Calculated properties

PET-MAD-S 1.6+D3(BJ) (machine-learned potential) gives AuPS₂ (Pm) (ε_biax = +2% in the (100) plane, all other strains zero) an energy relative to the unstrained structure of 5.884 meV atom⁻¹ and a ⟨σ∥⟩ (tension positive) of 2.064 GPa.
MACE-MPA-0+D3(BJ) (machine-learned potential) gives ordered In₀.₅Ga₀.₅S₀.₅Se₀.₅ (P6₃mc) (+2.25% [1-100]/[0001] shear strain) an energy relative to the unstrained structure of 0.440 meV atom⁻¹ and a τ_shear of 0.241 GPa.
PET-OMAD-S (machine-learned potential) predicts that Ta₂O₅ (Pmmn) (-1.6% (100) biaxial strain) (remark: doubtful) has an energy relative to the unstrained structure of 10.77 meV atom⁻¹ and a ⟨σ∥⟩ (tension positive) of -7.941 GPa.
PET-OMAD-S (machine-learned potential) gives CuAuSn (I4/mmm) (+1.5% biaxial strain in the (001) plane, other dimensions held) an energy relative to the unstrained structure of 4.964 meV atom⁻¹ and a ⟨σ∥⟩ (tension positive) of 2.821 GPa.
DFT (PBEsol) predicts that Sr₂CaO₃ (P-3m1) (ε_biax = +1% in the (0001) plane, all other strains zero) has an energy relative to the unstrained structure of 2.018 meV atom⁻¹ and a ⟨σ∥⟩ (tension positive) of 2.274 GPa.
MACE-MPA-0 (machine-learned potential) predicts that α-Sr₂VO₄ (I4/mmm) (ε_biax = +2.4% in the (100) plane, all other strains zero) has an energy relative to the unstrained structure of 12.31 meV atom⁻¹ and a ⟨σ∥⟩ (tension positive) of 5.627 GPa.
r2SCAN meta-GGA predicts that InAl₂NAs₂ (P3m1) (-1.5% (0001) biaxial strain) has an energy relative to the unstrained structure of 5.560 meV atom⁻¹ and a ⟨σ∥⟩ (tension positive) of -2.946 GPa.
DFT-LDA gives Cs2KRbCa4Sb4 (I4mm) (-0.5% uniaxial strain along [100]) an energy relative to the unstrained structure of 0.105 meV atom⁻¹ and an axial stress under uniaxial loading (tensile positive) of -0.167 GPa.
Tersoff (force field) predicts that ordered Ge₀.₂₅Si₀.₇₅ (P2/m) (-1.5% (010) biaxial strain) has an energy relative to the unstrained structure of 5.625 meV atom⁻¹ and a ⟨σ∥⟩ (tension positive) of -2.964 GPa.
r2SCAN meta-GGA gives SnB₂TiO₆ (R-3) (+0.8% (11-20) biaxial strain) an energy relative to the unstrained structure of 1.007 meV atom⁻¹ and a ⟨σ∥⟩ (tension positive) of 1.792 GPa.
r2SCAN+D3(BJ)-ATM predicts that layered LiNbO₂ (-3% axial strain in the [11-20] direction) has an energy relative to the unstrained structure of 11.96 meV atom⁻¹ and an axial stress under uniaxial loading (tensile positive) of -13.82 GPa.
r2SCAN+D4 predicts that ringwoodite (Mg₂SiO₄) (ε_biax = +3% in the (110) plane, all other strains zero) has an energy relative to the unstrained structure of 23.23 meV atom⁻¹ and a ⟨σ∥⟩ (tension positive) of 12.49 GPa.
GFN1-xTB (tight binding) predicts that Ga₅Al₂SbAs₆ (R3m) (+2% axial strain in the [11-20] direction) has an energy relative to the unstrained structure of 1.922 meV atom⁻¹ and an axial stress under uniaxial loading (tensile positive) of 1.316 GPa.
DFT (PBEsol) gives FrRb₂TaO₄ (I-42m) (ε_biax = +2% in the (001) plane, all other strains zero) an energy relative to the unstrained structure of 4.078 meV atom⁻¹ and a ⟨σ∥⟩ (tension positive) of 1.318 GPa.
DFT (PBEsol) predicts that ZnAl₂Se₄ (I-42m) (+2% (110) biaxial strain) has an energy relative to the unstrained structure of 5.782 meV atom⁻¹ and a ⟨σ∥⟩ (tension positive) of 1.913 GPa.
GFN1-xTB (tight binding) gives ordered Ga₀.₇₅Al₀.₂₅N (R3m) (+1.6% axial strain along [11-20] at fixed cross-section) an energy relative to the unstrained structure of 1.775 meV atom⁻¹ and an axial stress under uniaxial loading (tensile positive) of 2.741 GPa.
TM predicts that ordered In₀.₂Al₀.₈Sb₀.₂As₀.₈ (Imm2) (+1% (001) biaxial strain) has an energy relative to the unstrained structure of 1.400 meV atom⁻¹ and a ⟨σ∥⟩ (tension positive) of 0.909 GPa.
DFT (PBEsol) gives Fe₄HfSi₃ (P4/mmm) (-2% (001) biaxial strain) an energy relative to the unstrained structure of 12.69 meV atom⁻¹ and a ⟨σ∥⟩ (tension positive) of -8.811 GPa.
r2SCAN meta-GGA predicts that Ca₃SeC₃ (Cmmm) (+0.5% axial strain in the [010] direction) has an energy relative to the unstrained structure of 0.266 meV atom⁻¹ and an axial stress under uniaxial loading (tensile positive) of 0.807 GPa.
optB88-vdW gives RbCdIrBr4Cl2 (C2) (+3.6% biaxial strain in the (100) plane, other dimensions held) an energy relative to the unstrained structure of 10.01 meV atom⁻¹ and a ⟨σ∥⟩ (tension positive) of 1.236 GPa.
r2SCAN meta-GGA predicts that ordered In₀.₄Ga₀.₆P₀.₄As₀.₆ (Imm2) (-1% (001) biaxial strain) has an energy relative to the unstrained structure of 1.677 meV atom⁻¹ and a ⟨σ∥⟩ (tension positive) of -1.139 GPa.
SCAN gives GaPbIO6 (P312) (+1% biaxial strain in the (0001) plane, other dimensions held) an energy relative to the unstrained structure of 2.456 meV atom⁻¹ and a ⟨σ∥⟩ (tension positive) of 3.411 GPa.
GFN1-xTB (tight binding) gives Be₄Se₃O (P-43m) (+2% axial strain along [110] at fixed cross-section) an energy relative to the unstrained structure of 3.121 meV atom⁻¹ and an axial stress under uniaxial loading (tensile positive) of 3.264 GPa.
PET-MAD-S 1.6 (machine-learned potential) predicts that ordered Sn₀.₂₅Ge₀.₇₅ (P-4m2) (+3.38% [110]/[001] shear strain) has an energy relative to the unstrained structure of 3.337 meV atom⁻¹ and a τ_shear of 1.225 GPa.
r2SCAN meta-GGA gives AlBAs₂ (P-4m2) (+0.8% axial strain in the [001] direction) an energy relative to the unstrained structure of 0.596 meV atom⁻¹ and an axial stress under uniaxial loading (tensile positive) of 1.325 GPa.
SevenNet-0+D3(BJ) (machine-learned potential) gives YTeH (P-6m2) (-3.6% axial strain in the [0001] direction) an energy relative to the unstrained structure of 9.629 meV atom⁻¹ and an axial stress under uniaxial loading (tensile positive) of -4.517 GPa.
rev-vdW-DF2 predicts that ordered In₀.₅Al₀.₅P₀.₂₅As₀.₇₅ (P-4m2) (-1% (110) biaxial strain) has an energy relative to the unstrained structure of 1.461 meV atom⁻¹ and a ⟨σ∥⟩ (tension positive) of -0.923 GPa.
MACE-MPA-0+D3(BJ) (machine-learned potential) gives Li₃H₃I₂ClBr₃ (Cm) (ε_biax = +1% in the (001) plane, all other strains zero) an energy relative to the unstrained structure of 0.482 meV atom⁻¹ and a ⟨σ∥⟩ (tension positive) of 0.304 GPa.
MACE-MPA-0 (machine-learned potential) gives GeSi₂ (P-3m1) (-0.5% (0001) biaxial strain) an energy relative to the unstrained structure of 0.613 meV atom⁻¹ and a ⟨σ∥⟩ (tension positive) of -0.927 GPa.
r2SCAN+rVV10+SOC predicts that AgPbSeF (P4/nmm) (-1% biaxial strain in the (001) plane) has an energy relative to the unstrained structure of 1.120 meV atom⁻¹ and a ⟨σ∥⟩ (tension positive) of -0.913 GPa.
Stillinger-Weber (force field) gives Cd₄Zn₂SeS₃Te₂ (C2) (ε_biax = -4.5% in the (001) plane, all other strains zero) an energy relative to the unstrained structure of 49.02 meV atom⁻¹ and a ⟨σ∥⟩ (tension positive) of -7.486 GPa.
r2SCAN meta-GGA gives scheelite-type BaMoO4 (I41/a) (-1.5% biaxial strain in the (001) plane) an energy relative to the unstrained structure of 2.625 meV atom⁻¹ and a ⟨σ∥⟩ (tension positive) of -1.702 GPa.